trisodium antimonate (Na₃SbO₄) (space group P2/c, #13) | r2SCAN+rVV10 | B0 82 GPa
Pd₉Au₂Hg₂InSb₂ (space group P4mm, #99) | DFT-r2SCAN | B0 146 GPa
TiH₆C₂P₂O₆ (space group P6₃, #173) | r2SCAN+rVV10 | B0 12 GPa
ThBPO₃N₂ (space group P2₁/c, #14) | DFT-r2SCAN | B0 182 GPa
CrB₂O₆ (space group I4̄2m, #121) | r2SCAN+rVV10 | B0 26 GPa
BaSc2Se4 (space group Cmcm) | DFT-PBEsol | B0 60 GPa
Sc2Hf5O13 (space group P-1) | r2SCAN+rVV10 | B0 228 GPa
SrBe₄SnO₇ (space group F4̄3m, #216) | r2SCAN+rVV10 | B0 200 GPa
Li₂BaRuSi (space group P4/nmm, #129) | DFT-r2SCAN | B0 26 GPa
Ge11Si5O32 (space group P-4) | DFT-r2SCAN | B0 28 GPa
vanadium(II) sulfide (VS) (space group P2/c, #13) | r2SCAN+rVV10 | B0 97 GPa
Pt₃AuSb₈ (space group R3̄, #148) | DFT-r2SCAN | B0 106 GPa
BaCd₂Te₃ (space group Pmn2₁, #31) | r2SCAN+rVV10 | B0 32 GPa
Er₂ZrNi₂ (space group P1̄, #2) | DFT-r2SCAN | B0 82 GPa
LaMg₁₀Ag₂ (space group Fmmm, #69) | DFT-r2SCAN | B0 47 GPa
HfTiNb₂C₄ (space group P2/m, #10) | DFT-r2SCAN | B0 282 GPa